crystal	space group	method	result
10H-zinc sulfide	-	hybrid DFT (HSE06)	complexity factor of the holes in HSE06 1.2; hole mass in HSE06, in the lightest direction 1.21 mₑ; hole mass in HSE06, in the heaviest direction 1.33 mₑ; least vertical distance from the holes' band to the next, near its edge, in HSE06 0.00 eV; assured complexity factor of the holes in HSE06 1.2; assured density-of-states mass of the holes in HSE06 1.40 mₑ
BaCaTi2O6	Amm2	hybrid DFT (HSE06)	complexity factor of the holes in HSE06 3.2; hole mass in HSE06, in the lightest direction 0.92 mₑ; least vertical distance from the holes' band to the next, near its edge, in HSE06 0.63 eV; assured complexity factor of the holes in HSE06 2.2; assured density-of-states mass of the holes in HSE06 2.12 mₑ
α-Na2PtO3	-	hybrid DFT (HSE06)	complexity factor of the holes in HSE06 3.8; hole mass in HSE06, in the lightest direction 1.84 mₑ; hole mass in HSE06, in the heaviest direction 21.46 mₑ; least vertical distance from the holes' band to the next, near its edge, in HSE06 0.00 eV; assured complexity factor of the holes in HSE06 1.6; assured density-of-states mass of the holes in HSE06 3.73 mₑ
BiAl2S4	P4/nnc	hybrid DFT (HSE06)	complexity factor of the holes in HSE06 2.2; hole mass in HSE06, in the lightest direction 0.88 mₑ; hole mass in HSE06, in the heaviest direction 2.05 mₑ; least vertical distance from the holes' band to the next, near its edge, in HSE06 0.00 eV; assured complexity factor of the holes in HSE06 2.2; assured density-of-states mass of the holes in HSE06 2.29 mₑ
Li4VO4F	Cc	hybrid DFT (HSE06)	complexity factor of the holes in HSE06 1.0; hole mass in HSE06, in the lightest direction 5.36 mₑ; hole mass in HSE06, in the heaviest direction 15.1 mₑ; least vertical distance from the holes' band to the next, near its edge, in HSE06 0.00 eV; assured complexity factor of the holes in HSE06 0.8; assured density-of-states mass of the holes in HSE06 5.35 mₑ
P2Se5 (phosphorus pentaselenide)	P21/c	hybrid DFT (HSE06)	complexity factor of the holes in HSE06 2.1; hole mass in HSE06, in the lightest direction 1.04 mₑ; hole mass in HSE06, in the heaviest direction 11.08 mₑ; least vertical distance from the holes' band to the next, near its edge, in HSE06 0.00 eV; assured complexity factor of the holes in HSE06 2.1; assured density-of-states mass of the holes in HSE06 4.01 mₑ
ordered InAs0.25P0.75	I-42m	hybrid DFT (HSE06)	complexity factor of the holes in HSE06 1.9; hole mass in HSE06, in the lightest direction 0.50 mₑ; hole mass in HSE06, in the heaviest direction 0.50 mₑ; least vertical distance from the holes' band to the next, near its edge, in HSE06 0.00 eV; assured complexity factor of the holes in HSE06 1.9; assured density-of-states mass of the holes in HSE06 0.77 mₑ
Sr2AgTaO6	P21/m	hybrid DFT (HSE06)	complexity factor of the holes in HSE06 5.9; hole mass in HSE06, in the lightest direction 0.47 mₑ; hole mass in HSE06, in the heaviest direction 10.77 mₑ; least vertical distance from the holes' band to the next, near its edge, in HSE06 0.00 eV; assured complexity factor of the holes in HSE06 4.7; assured density-of-states mass of the holes in HSE06 3.10 mₑ
Ag2GaBO4	I-4	hybrid DFT (HSE06)	complexity factor of the holes in HSE06 3.2; hole mass in HSE06, in the lightest direction 3.24 mₑ; hole mass in HSE06, in the heaviest direction 5.82 mₑ; least vertical distance from the holes' band to the next, near its edge, in HSE06 0.15 eV; assured complexity factor of the holes in HSE06 3.2; assured density-of-states mass of the holes in HSE06 6.28 mₑ
Ga8O5(BO4)(BO3)3	Cm	hybrid DFT (HSE06)	complexity factor of the holes in HSE06 0.3; hole mass in HSE06, in the lightest direction 14.62 mₑ; least vertical distance from the holes' band to the next, near its edge, in HSE06 0.45 eV; assured complexity factor of the holes in HSE06 0.3; assured density-of-states mass of the holes in HSE06 8.68 mₑ
Ag2BeSnS4	I-4	hybrid DFT (HSE06)	complexity factor of the holes in HSE06 2.0; hole mass in HSE06, in the lightest direction 1.04 mₑ; hole mass in HSE06, in the heaviest direction 1.25 mₑ; least vertical distance from the holes' band to the next, near its edge, in HSE06 0.17 eV; assured complexity factor of the holes in HSE06 1.6; assured density-of-states mass of the holes in HSE06 1.49 mₑ
Ga2AlTe3	C2/m	hybrid DFT (HSE06)	complexity factor of the holes in HSE06 2.9; hole mass in HSE06, in the lightest direction 0.38 mₑ; hole mass in HSE06, in the heaviest direction 3.53 mₑ; least vertical distance from the holes' band to the next, near its edge, in HSE06 0.10 eV; assured complexity factor of the holes in HSE06 2.9; assured density-of-states mass of the holes in HSE06 1.56 mₑ